First-principles data

Within r²SCAN, Ca2MgIr2 in Immm, orthorhombic (nonmagnetic calculation) is found to have a calculated density of 7.59 g/cm^3, a cohesive energy of the solid of 4.45 eV/atom and a DOS at the Fermi level of 0.841 per eV per atom.